Calculated properties

ZB indium phosphide, V_In-Si_In pair, charge -1, spin 1/2, about C1 symmetry, nucleus: P with 3 In at 2.51 to 2.53 Å, 3.95 Å from the atom with the most spin | HSE (remark: the isotropic part lacks core polarization) | principal ³¹P hyperfine value (smallest in size) 61.0 MHz | principal ³¹P hyperfine value (middle in size) 61.6 MHz | principal ³¹P hyperfine value (largest in size) 85.7 MHz
zinc-blende GaAs (space group F-43m), interstitial Mo, net spin 2 μB at charge +2 and 1 μB at charge +1 | HSE (remark: such values missed their lab check) | relaxation energy (charge +2, from the geometry of charge +1) 0.16 eV | Huang Rhys factor (charge +2, from the geometry of charge +1) 11 | effective phonon energy (charge +2, along the +2/+1 configuration coordinate) 13 meV | relaxation energy (charge +1, from the geometry of charge +2) 0.16 eV | Huang Rhys factor (charge +1, from the geometry of charge +2) 11 | effective phonon energy (charge +1, along the +2/+1 configuration coordinate) 14 meV
product adduct in the gas-phase ligand-exchange reaction of AlH(CH3)2 with TiCl4 to give AlH(CH3)Cl and Ti(CH3)Cl3, multiplicity: singlet | ωB97X-D3(BJ) | H-Ti Mayer bond order (additional bond between the two reactants) 0.40 | total Hirshfeld charge on the first reactant's atoms 0.16 e
alpha-gallium nitride, Zn_Ga-Mg_Ga pair, charge 0, spin 1, about Cs symmetry, nucleus: Zn with 4 N at 1.97 to 2.08 Å, part of the defect, 2.08 Å from the atom with the most spin | PBEsol on HSE06 geometries (remark: probably depends on the cell's size; not a gapped ground state in this method; the isotropic part lacks core polarization) | isotropic ⁶⁷Zn hyperfine coupling a -13.4 MHz | axial ⁶⁷Zn hyperfine coupling b (A∥ = a + 2b) 1.23 MHz
acetylacetone (enol) adsorbed on β-Si3N4(10-10) with 4.5 NH2 and 4.5 NH per nm², adsorbed as the whole molecule, 0.76 per square nanometre | r2SCAN+rVV10 (remark: at best metastable, as a reacted form is lower in r2SCAN+rVV10) | net Bader charge on the adsorbate -0.01 e | vacuum level shift on adsorption 0.24 eV
monoclinic ZrO2 (space group P21/c), N on O's site next to Ta on Zr's site, charge -1, spin 1/2, on the O site with 4 Zr at a mean 2.21 Å, about C1 symmetry, nucleus: Ta with 6 O at 2.06 to 2.26 Å and 1 N at 2.11 Å, part of the defect and with the most spin | HSE | net spin on the atom (in its Voronoi cell) 0.588 electrons | net s spin on the atom (in its PAW sphere) 0.070 electrons | net p spin on the atom (in its PAW sphere) 0.002 electrons | net d spin on the atom (in its PAW sphere) 0.572 electrons | net f spin on the atom (in its PAW sphere) 0.001 electrons
amorphous In-Ga mixed oxide with a molar In-to-Ga ratio of 1:1, O atom (bonded to 1 In and 3 Ga at 1.97 to 2.28 Å), defect-free, melt-quenched sample 6 | r²SCAN (remark: such values missed their lab check; a learned potential made the glass) | quadrupole coupling C_Q of ¹⁷O 3.73 MHz | field-gradient asymmetry η 0.28
near-interfacial Si-site C in the Al2O3/4H-SiC(0001) system, interface 2: Al2O3 on C-face 4H-SiC(000-1), depth in SiC: 0.6 Å, nearest neighbors of site: 4 C | HSE (remark: one site in one model; shallow levels aren't counted; includes a wider rearrangement of the stack) | stable charge with the Fermi level at the VBM of 4H-SiC 2 e | stable charge with the Fermi level at the CBM of 4H-SiC -2 e